Computed values

cubic Ta [Im$\bar{3}$m], diffusion of interstitial argon, Ar in 4-fold Ta coordination at the rate-determining saddle point for three-dimensional diffusion; DFT-r2SCAN; lower local-mode energy ħω_⊥ of argon transverse to the path (frozen host) 43 meV; higher vibrational energy ħω of Ar perpendicular to the migration path (host atoms fixed) 43 meV
cubic Pt [Fm$\bar{3}$m], bound vacancy–argon pair, Ar adjacent to 12 Pt; DFT-r2SCAN (remark: run without spin, though r2SCAN would give the crystal moments); lowest of the three local vibrational mode energies of Ar (host atoms fixed) 29 meV; ħω_2 of Ar in the frozen host (ω$_{1}$ ≤ ω$_{2}$ ≤ ω$_{3}$) 29 meV; highest of the three localised-mode energies of argon (frozen host) 29 meV